At the r2SCAN+rVV10 level, La6Pt4NiAuIn6 [P-62m] shows a density of states within about 0.4 eV of the Fermi energy of 0.618 states/eV per atom and an energy of mixing ΔE_mix (reference states: La3Pt2NiIn3 and La3Pt2AuIn3, both in space group P-62m) of -1.377 meV per atom.

At the SevenNet-0 (machine-learned potential) level, Co3Si4 [C2/m] shows a volume per atom of 12.7 Å³/atom.